Computed values

Cd substituting for Bi in tetragonal scheelite BiVO4 [I41/a] (1 in 4) was studied in r2SCAN, where its lattice constant a equals 5.079 Å, its lattice constant c equals 11.45 Å, its mean distance from the doped site to its 8 nearest neighbours equals 2.430 Å and its change in volume per atom equals -3.095 %. Within r2SCAN, a gallium-on-gold substitution (12-fold site) in Au5 Sb1 Si1 [No. 123] (1 out of 20) is found to have a density of states within about 0.4 eV of the Fermi level of 0.303 states/eV per atom. Within r2SCAN, a gold-on-iridium substitution in Ir1 Ni2 Rh1 [No. 119] (1 out of 9) is found to have a density of states within about 0.4 eV of the Fermi level of 1.326 states/eV per atom. Within PBEsol, a (0001)-oriented slab of Co2 Se3 (around 10 Å in thickness) (remark: doubtful: the cells may differ in a second way, such as a distortion that only some of them made, so their differences needn't come from the stated change) is found to have a density of states within about 0.2 eV of the Fermi level of 0.724 states/eV per atom. The (100) surface of Ag4Zn5 [I4/mmm] (12.4 Å film) was studied in LDA, where its calculated band gap equals 0.00 eV. The (010) surface of Cs2In2As2O [C2/m] (10.8 Å film) was studied in HSEsol, where its calculated smallest direct gap equals 1.509 eV. Ca1 P2 Pt7 Sb2 [No. 139] was studied in HISS, where its density of states within about 0.4 eV of the Fermi level equals 0.290 states/eV per atom. Within MACE-MPA-0 (machine-learned potential), a neutral N interstitial in CaNi3Si2 [P6/mmm] (36-atom cell, from the pure elements) is found to have a formation energy of 0.01 eV. A germanium-on-molybdenum substitution in A15 Mo3Sn [No. 223] (1 out of 24) was studied in HSE06, where its density of states within about 0.4 eV of the Fermi level equals 0.462 states/eV per atom. A neutral N interstitial in Zr4AlAs [P4/mcc] (24-atom cell, from the pure elements) was studied in PET-OMAD-S (machine-learned potential), where its formation energy equals -2.29 eV. A (110)-oriented slab of Al3 Mn1 Ni2 (around 8 angstroms thick, outermost aluminum swapped out for zinc) was studied in HSE06 (remark: doubtful), where its spin polarisation near the Fermi level equals -21.96 %. A molybdenum-on-indium substitution (site 2 of 2) in ε-InSe (1 out of 16) was studied in r2SCAN (remark: doubtful: it includes the strain energy of another functional's geometry), where its substitution energy equals 2.76 eV.